gas-phase reaction e + Zr(OH)4 → OH⁺ + Zr(OH)3 + 2e
functional: ωB97M-V//ωB97X-D3(BJ)
remark: not checked against measurements
thermochemical onset at 0 K: 18.36 eV

Al2O3/Ga-terminated GaSb(001), mean line of the regular Sb atoms inside the GaSb in a stack
functional: HSE06 ΔSCF
remark: one small model of the interface
offset of the GaSb-VBM-referenced Sb 3d binding energy from the vacuum-referenced value for SbH3 vapor: -7.69 eV

hydroxyl-terminated α-Al2O3(0001) (15.3 μ-OH/nm²), gain peak (mostly the O-H stretch of hydrogen-bonded OH bonded to two Al; the higher in wavenumber of 2 such) in the infrared difference spectrum (after less before, reacting groups only, field normal to the surface, 20 cm-1 line width) of the step O-H* + Hf(MeCp)2Me(OMe) → O-Hf(MeCp)2(OMe)* + CH4, A_cell = 1.4 nm²
functional: r²SCAN+rVV10
remark: such values missed their lab check in r2SCAN+rVV10; the product may have lower forms
harmonic vibrational frequency: 3702 cm⁻¹

a-SiO2 functionalized with OH at 4.1 groups/nm², O atom (in a molecule with no bond to the surface; bonded to C; accepting 2 H bonds from O) of intact adsorbed HCOOH, adsorbed at an areal density of 0.69/nm²
functional: r²SCAN ΔSCF on r²SCAN+rVV10 geometries
remark: its lab check passed, but had no case like this; one small patch, and a learned potential made the glass; the surface is metastable, as it has a lower form
O 1s binding energy (referenced to the vacuum level of the adsorbate-free surface, calibrated to one measured line): 538.80 eV
ΔBE(O 1s) vs. the substrate peak: 0.60 eV
initial-state O 1s chemical shift referenced to the substrate signal: 0.29 eV
final-state component of the O 1s CLS (referenced to the substrate line): 0.31 eV

initially clean Ir(100) after adsorption of 13.6 H atoms per nm², reaction 1/2 H2(g) → H(surface), A = 1.18 nm² per surface cell
functional: rev-vdW-DF2//r²SCAN+rVV10
remark: r2SCAN+rVV10 missed its lab check
mean ΔE_rxn from zero up to this coverage: -0.67 eV
incremental reaction energy, averaged from 10.2 per nm² up to this coverage: -0.69 eV

amorphous HfO2 with 6.7 OH per 100 Å² of surface, (cyclopentadienyl)trimethoxohafnium adsorbed, 1.19 nm² surface unit cell, gas-phase pressure of 10 Pa
functional: transition-state theory on HSE06-D3(BJ)//r²SCAN+rVV10
remark: not checked against measurements; one patch of a glass that a learned potential made
log10 of the equilibrium fractional coverage by the intact molecule at 250 °C, ignoring reactions: 0.0

gas-phase ligand exchange Cu(P(CH3)3)Cp + AlH3 → CuH(P(CH3)3) + AlH2Cp
functional: collision-limit rate theory on r²SCAN-D4//ωB97X-D3(BJ)
remark: not checked against measurements; no saddle was found, and the real rate may be far lower; one step's saddle wasn't found in DFT
decadic logarithm of an upper limit on the reaction rate constant in cm³ per molecule per second at 100 °C in the high-pressure limit: -13.8
decadic logarithm of an upper limit on the reaction rate constant in cm³ per molecule per second at 200 °C in the high-pressure limit: -12.6
decadic logarithm of an upper limit on the reaction rate constant in cm³ per molecule per second at 300 °C in the high-pressure limit: -11.8
decadic logarithm of an upper limit on the reaction rate constant in cm³ per molecule per second at 400 °C in the high-pressure limit: -11.3

wurtzite Al0.67Sc0.33N with Ti on 6.25% of the cation sites and compensating vacancies on 2.08% of the cation sites, stress-free, one quasi-random Al28Sc16Ti3N48 cell
functional: r²SCAN+rVV10
remark: this method missed its lab check
electromechanical coupling factor kt²: 26.1 %

polar orthorhombic (space group No. 29) Hf0.5Zr0.5O2 co-substituted with Al (3.12% of cation sites) and Y (3.12% of cation sites) plus compensating O-site vacancies (1.56% of O sites), stress-free, single Hf15Zr15AlYO63 special quasirandom structure, collective polarization reversal through the Pbcm intermediate with oxygen crossing the cation planes
functional: DFT (PBEsol)
remark: the same calculation in r2SCAN+rVV10 missed its lab check; real films switch at far lower fields
forward intrinsic coercive field (maximum-slope estimate from the switching path): 14.6 MV/cm
theoretical intrinsic coercivity from the steepest slope of the polarization-reversal path, backward: 14.1 MV/cm

gaseous W(NtBu)2, name: bis(tert-butylimido)tungsten
functional: binary-encounter-Bethe (BEB) theory on Hartree-Fock orbitals with an ωB97M-V threshold
remark: not checked against measurements; Hartree-Fock's electronic state may differ from DFT's; spin-contaminated
electron-impact ionisation rate coefficient for Maxwellian electrons at kT = 2 eV: 1.6e-15 m³/s
electron-impact ionisation rate coefficient for Maxwellian electrons at kT = 3 eV: 8.6e-15 m³/s
electron-impact ionisation rate coefficient for Maxwellian electrons at kT = 5 eV: 4.6e-14 m³/s
electron-impact ionisation rate coefficient for Maxwellian electrons at kT = 10 eV: 2.2e-13 m³/s

gas-phase silylation Cu(Me-amd) + SiH4 → Cu(SiH3) + HMe-amd, HMe-amd: N,N'-dimethylacetamidine, Me-amd: N,N'-dimethylacetamidinate
functional: ωB97X-D3(BJ)
activation entropy ΔS‡ at 298 K and 1 bar for the singlet pathway from isolated reactants: -154.0 J/(mol K)
ZPVE term in the enthalpy barrier for the singlet channel with respect to infinitely separated reactants: -0.3 kJ/mol

surface decomposition of CH3NH* to CH2NH* + H* on the Si termination of Mo5Si3(110)
functional: optB88-vdW//rev-vdW-DF2
remark: not checked against measurements
reaction energy with each species adsorbed separately: 0.06 eV